{"compound": "α-quartz SiO2", "system": "silicon vacancy, spin-1/2 center with charge -1 and roughly C1 symmetry", "method": "DD-PBE0 on HSE06 geometries", "remark": "this charge is never the stable one", "spin population summed over all O atoms [electrons]": 1.00, "spin population summed over all Si atoms [electrons]": 0.00}